DFT-PBEsol predicts that AlCu3Ag2 (space group P2/m, monoclinic) has an elastic Debye temperature θD of 315.3 K.
DFT-PBEsol gives Zn6AgPt5 (space group Cmmm, orthorhombic) an elastic Debye temperature θD of 298.2 K.
DFT-PBEsol predicts that ZnRu2V (space group Immm, orthorhombic) has an elastic Debye temperature θD of 421.3 K.
SevenNet-0 (machine-learned potential) gives GaInAlScO6 (space group R3, rhombohedral) an elastic Debye temperature θD of 566.2 K.
DFT-PBEsol predicts that W4TaTi (space group Cmmm, orthorhombic) has an elastic Debye temperature θD of 331.4 K.
hybrid DFT (HSE06) gives RaBa3Te4 (space group Pm-3m, cubic) an elastic Debye temperature θD of 167.3 K.
DFT-PBEsol gives Cu4BaP2 (space group C2/m, monoclinic) an elastic Debye temperature θD of 307.1 K.
PET-OMAD-S (machine-learned potential) gives CuTi3Hf3Te2 (space group P-62m, hexagonal) an elastic Debye temperature θD of 289.0 K.
DFT-PBEsol predicts that ZnPdLi2O4 (space group P2/m, monoclinic) has an elastic Debye temperature θD of 487.3 K.
PET-MAD-S 1.6 (machine-learned potential) predicts that AlB2P2As (space group C2) has an elastic Debye temperature θD of 687.7 K.
DFT (r2SCAN) predicts that AgLaSrTe3 (space group P21/m, monoclinic) has an elastic Debye temperature θD of 180.6 K.
MACE-MPA-0+D3(BJ) (machine-learned potential) predicts that Sc4Sb3AsO12 (space group R3m, rhombohedral) has an elastic Debye temperature θD of 384.7 K.
DFT-PBEsol gives Hf5C4N (space group Immm) an elastic Debye temperature θD of 562.9 K.
MACE-MPA-0 (machine-learned potential) predicts that AlGaNP (space group Pmc21, orthorhombic) has an elastic Debye temperature θD of 452.9 K.
DFT-PBEsol predicts that Na2RbH3 (space group Immm, orthorhombic) has an elastic Debye temperature θD of 314.7 K.
MACE-MPA-0 (machine-learned potential) predicts that Ga2AgNaTe4 (space group I-4, tetragonal) has an elastic Debye temperature θD of 143.4 K.